DFT results

We ran r²SCAN with HSE06 band edges on a Hf interstitial (Hfᵢ) in cubic hafnium disulfide (space group #227) (in the growth that favours it most) (remark: Its formation energy is below zero at every Fermi level, so either the crystal takes up this defect in bulk, or a competing phase that would limit it isn't listed) and found that its formation energy with Fermi level in mid gap is -2.90 eV. We ran r2SCAN on a neutral Sr vacancy (VSr) in orthorhombic Gd₂SrO₄ (space group #62) (Sr-rich) and found that its formation energy is 8.08 eV. We ran r²SCAN+U+rVV10 on the (021) face of triclinic MnC₆O₆N₂H₆S₂F₆ (space group #2) (top layer ON, then F) and found that its computed gap at face is 1.23 eV. We ran r2SCAN on a neutral O vacancy (VO) in orthorhombic Ru₇TiO₁₆ (space group #71) (site 4e at 0.31 0 0, O-rich) and found that its formation energy is 3.55 eV. We ran r2SCAN on the (100) surface of Y12Ni6Pb (space group Im-3) (ending in 4 Y over Ni) and found that its outer atoms move out from slab middle (Y) is -0.17 Å. When a C vacancy (VC) in hexagonal Al₃ScC₃ (space group #194) (site 4f at 1/3 2/3 0.09, in the growth that favours it most) is calculated with r²SCAN with HSE06 band edges (remark: further charges may be stable), the formation energy with Fermi level at valence band top (charge +2) is 0.00 eV, the formation energy with Fermi level at valence band top (charge +1) is 0.74 eV and the formation energy with Fermi level at valence band top (charge 0) is 1.48 eV. When a chemically disordered alloy of Al₀.₆₂₂In₀.₃₇₈Sb (space group #216) is calculated with HSE06, the gaps to the conduction edge at other points (L) is 1.56 eV, the gaps to the conduction edge at other points (near k = (0.39, 0.39, 0.39)) is 1.65 eV and the gaps to the conduction edge at other points (near k = (0.89, 0, 0)) is 1.70 eV. When interstitial O in Al11O15N (space group P1) is calculated with r²SCAN with HSE06 band edges, the zero phonon line (hole capture at charge -1) is 3.10 eV, the relaxation energy (hole capture at charge -1) is 2.44 eV, the mean phonon energy (hole capture at charge -1) is 37 meV, the lower bound on the Huang Rhys factor (hole capture at charge -1) is 66.3 and the classical barrier to nonradiative capture (hole capture at charge -1) is 0.04 eV.